First-principles data

Q: What does r2SCAN meta-GGA give for A15 Ta3Ge (Pm-3n)?
A: The lowest optical phonon at the zone centre (negative if imaginary) is 50.15 cm⁻¹.

Task: estimate the r²SCAN+SOC result for MgAgF4 (I4/mcm).
Answer: density of states within about 0.4 eV of the Fermi level 0.412 states/eV per atom

Task: estimate the r2SCAN meta-GGA result for trigonal ScInAl₂O₆ (P3̄m1, no. 164).
Answer: mean electron effective mass 0.46 electron masses

Task: estimate the MACE-MPA-0 (machine-learned potential) result for PtNi3Si2 (P4mm).
Answer: bulk modulus 190 GPa

Q: What does HSE06+D3(BJ) give for PS2 (C2/m)?
A: The volume is 17.8 Å³ per atom.

Q: What does PET-OMat-S (machine-learned potential) give for orthorhombic Al₃GaN₂P₂ (Cmm2, no. 35)?
A: The bulk modulus is 113 GPa.

Task: estimate the DFT-LDA result for tetragonal Cu₄In (I4/m, no. 87).
Answer: density of states within about 0.4 eV of the Fermi level 0.296 states/eV per atom

Q: What does GFN1-xTB (tight binding) give for 27R-SiC (R3m) (+1% uniaxial strain along [0001])?
A: The energy relative to the unstrained cell is 1.481 meV/atom and the uniaxial stress, positive in tension is 4.189 GPa.

Q: What does MACE-MPA-0 (machine-learned potential) give for tetragonal NbZnIn₂ (P4/mmm, no. 123)?
A: The shear modulus (Hill average) is 46.82 GPa, the Young's modulus (Hill average) is 121.8 GPa, the elastic constant C11 is 136.7 GPa, the elastic constant C12 is 75.03 GPa, the elastic constant C13 is 87.49 GPa and the elastic constant C33 is 145.7 GPa.

Task: estimate the HSE06 hybrid DFT result for monoclinic Ti₄C₃ (C2/m, no. 12).
Answer: volume 11.3 Å³ per atom

Q: What does r²SCAN+rVV10 give for rhombohedral MgCd₂Zn₂O₅ (R3m, no. 160) (+1% biaxial strain in the (10-10) plane)?
A: The theoretical band gap is 0.60 eV.

Q: What does GW (G₀W₀@HSE06) give for rhombohedral MgSc₂GeO₆ (R3, no. 146)?
A: The theoretical band gap is 7.35 eV.

Task: estimate the r2SCAN meta-GGA result for Heusler MnCo2Si (Fm-3m) (+3% biaxial strain in the (110) plane).
Answer: density of states within about 0.2 eV of the Fermi level 0.299 states/eV per atom, mean Fermi velocity 5.409 10⁵ m/s, spin polarisation near the Fermi level 92.43 %, largest spin moment on one atom 3.209 μB, energy relative to the unstrained cell 26.19 meV/atom and mean in-plane stress, positive in tension 11.98 GPa
As measured, unstrained MnCo2Si (L21, Fm-3m) has an ordered moment of 3.6 μB (for Mn).

Q: What does HSE06 hybrid DFT give for tetragonal FeRh₃Ga₂ (P4/mmm, no. 123)?
A: The volume is 13.5 Å³ per atom.

Task: estimate the DFT (PBEsol) result for C15 Be₂Cu.
Answer: formation energy -0.15 eV per atom

Task: estimate the r2SCAN meta-GGA result for orthorhombic Ga₅AlN₆ (Cmmm, no. 65) (-1% biaxial strain in the (001) plane).
Answer: lowest optical phonon at the zone centre (negative if imaginary) 150.0 cm⁻¹, mean electronic relative permittivity 6.718 and long-wavelength refractive index (mean over directions) 2.592

Q: What does optPBE-vdW give for Cu2AuIn (P4/mmm)?
A: The elastic Debye temperature is 204.3 K.

Q: What does HSE06 hybrid DFT give for orthorhombic CrNi₂ (Immm, no. 71) (on the lattice of MoNi2)?
A: The theoretical band gap is 0.00 eV.

Q: What does DFT (PBEsol) give for rhombohedral InAl₅P₆ (R3, no. 146) (remark: without LO-TO splitting)?
A: The highest zone-center phonon frequency is 439 cm⁻¹.

Q: What does DFT (PBEsol) give for Sc3TiGa2Co6 (Immm)?
A: The volume is 13.0 Å³ per atom.

Q: What does DFT (PBEsol) give for rhombohedral ordered Mg₀.₄Cd₀.₆S (R3m, no. 160) (+1.5% biaxial strain in the (0001) plane)?
A: The energy relative to the unstrained cell is 3.335 meV/atom and the mean in-plane stress, positive in tension is 1.486 GPa.

Q: What does PET-OMAD-S (machine-learned potential) give for trigonal GaB₃N₃As (P3m1, no. 156)?
A: The shear modulus (Hill average) is 100.9 GPa, the Young's modulus (Hill average) is 261.9 GPa, the elastic constant C11 is 307.2 GPa, the elastic constant C12 is 177.6 GPa, the elastic constant C13 is 112.3 GPa and the elastic constant C33 is 556.1 GPa.

Q: What does HSE06 hybrid DFT give for orthorhombic In₂S₂Se (Immm, no. 71)?
A: The volume is 24.7 Å³ per atom.

Q: What does OFR2 give for tetragonal BaZrN₂ (I4̄2d, no. 122)?
A: The hole mass (harmonic mean over directions) is 0.917 m_e.

Q: What does SevenNet-0+D3(BJ) (machine-learned potential) give for Hf2SnS5Se (P3m1) (remark: without LO-TO splitting)?
A: The highest zone-center phonon frequency is 333 cm⁻¹.

Q: What does HSE06 hybrid DFT give for trigonal Rh₂AlSi₂ (P3̄m1, no. 164) (on the lattice of Ni2AlSi2)?
A: The theoretical band gap is 0.00 eV.

Q: What does DFT (PBEsol) give for trigonal Al₃PSb₂ (P3m1, no. 156)?
A: The lowest optical phonon at the zone centre (negative if imaginary) is 35.13 cm⁻¹, the mean lattice thermal conductivity at 300 K is 18.83 W/(m K), the lattice thermal conductivity across the c axis at 300 K is 21.38 W/(m K) and the mean lattice thermal conductivity at 300 K with a single isotope of each element is 19.07 W/(m K).

Task: estimate the HSEsol result for hexagonal LaPtSn (P6̄m2, no. 187) (-2.4% biaxial strain in the (11-20) plane).
Answer: density of states within about 0.2 eV of the Fermi level 0.296 states/eV per atom, mean Fermi velocity 6.408 10⁵ m/s and mean in-plane stress, positive in tension -2.801 GPa

Task: estimate the PET-OMat-S (machine-learned potential) result for trigonal Cd₃Se₂Te (P3m1, no. 156).
Answer: formation energy -0.56 eV per atom

Task: estimate the QSGW result for rhombohedral TlAsF₆ (thallium hexafluoroarsenate) (R3̄, no. 148).
Answer: theoretical smallest direct gap 9.776 eV

Task: estimate the r²SCAN+SOC result for ZrRhPdAu (Pmmm).
Answer: theoretical band gap 0.00 eV

Task: estimate the r2SCAN meta-GGA result for hexagonal Ir₂Si (P6̄2m, no. 189) (remark: without LO-TO splitting).
Answer: highest zone-center phonon frequency 449 cm⁻¹